Calculated properties

Rh3Ca4H12 (space group Im-3m, cubic) | r²SCAN | reflectance at 450 nm 3 % | reflectance at 550 nm 47 % | reflectance at 633 nm 76 % | reflectance at 650 nm 78 %